compound; system; theory; remark; Ir-O distance in the transition state (breaking bond) [Å]; magnitude of the transition state's imaginary frequency (rigid slab) [cm-1]; net Bader charge on the adsorbate in the transition state [e]; zero-point correction to the forward barrier [eV]
the reaction Ir(acac)* → Ir* + acac* on Si-terminated IrSi(011) (axes b < a < c); acac: acetylacetonate; rev-vdW-DF2; the barrier may be too low, as DFT didn't follow the whole path; 2.65; 36; -1.70; 0.00
Ir(CH₃C(O)CC(CH₃)O)(acac)(ads) → Ir(acac)(ads) + CH₃C(O)CC(CH₃)O(ads) on Ir(211); acac: acetylacetonate; rev-vdW-DF2; -; 2.63; 163; -0.65; 0.01